[HSE06] RuVO₅ (#15): Eg^HSE06 = 1.69 eV
[HSE06] LiMn2Ti3O8 (R-3m): Eg^HSE06 = 0.00 eV
[HSE06] BaPrMn₂O₅ (#123) (remark: 4f levels left out): Eg^HSE06 = 0.00 eV
[HSE06] TlAuS₂ (#127): Eg^HSE06 = 0.31 eV